First-principles data

crystal	method	shortest adsorbate-to-substrate Ti–Al bond distance [angstrom]	nearest-neighbor distance from adsorbate Ti to surface Ti [angstrom]	shortest adsorbate-to-substrate Br–Al bond distance [angstrom]	shortest adsorbate-to-substrate C–Al bond distance [angstrom]	length of the longest Ti-Br bond within the adsorbed species [angstrom]	Ti-C bond length of the adsorbed species [angstrom]
Ti(C₂H₅)Br₃ adsorbed on Al-terminated γ-TiAl(110)	rev-vdW-DF2	2.74	2.75	2.50	2.17	2.67	2.38